First-principles data

When HfTiMo2O10 [P-1] (+1.6% uniaxial strain along [001]) is calculated with r2SCAN+rVV10, the average electron effective mass is 1.19 m_0.
When MgZn6S6Se [R3m, #160] (at 1 GPa) is calculated with PBEsol, the average electron effective mass is 0.17 m_0.
When SrCuSeF [P4/nmm, #129] is calculated with PBEsol+D3(BJ), the average electron effective mass is 0.26 m_0.
When C6N6O3 [P2_1, #4] is calculated with BEEF-vdW, the average electron effective mass is 2.67 m_0.
We ran rev-vdW-DF2 on 2H-WSe2 [P6_3/mmc, #194] (+1.12% shear strain between [11-20] and [1-100]) (remark: doubtful) and found that its average electron effective mass is 0.48 m_0.
When ordered AuInS1.5Te0.5 [C2, #5] is calculated with PBEsol (remark: doubtful), the average electron effective mass is 0.31 m_0.
When LiZrIrSn [F-43m, #216] is calculated with LDA, the average electron effective mass is 0.52 m_0.
We ran r2SCAN on ordered RbTe0.5Se0.5S2 [P1, #1] (+2.4% uniaxial strain along [001]) (remark: doubtful) and found that its average electron effective mass is 0.78 m_0.
We ran r2SCAN+D3(BJ)-ATM on C6H6I2N2O [P-1, #2] and found that its average electron effective mass is 2.63 m_0.
When Ga7AlTe2Se6 [P3m1] is calculated with r2SCAN+D3(BJ), the average electron effective mass is 0.44 m_0.
When PbMg2SeTe2 [Cm, #8] (on the lattice of PbCd2SeTe2) is calculated with r2SCAN, the average electron effective mass is 0.67 m_0.
We ran HSE06+D3 on AgNCO [Cmcm] (at 8 GPa) and found that its average electron effective mass is 0.56 m_0.